Simulation summary

When Rb2Pt3S4 (110) (Fmmm) (8.3 Å thick) is calculated with HISS+SOC, the work function Φ is 4.51 eV.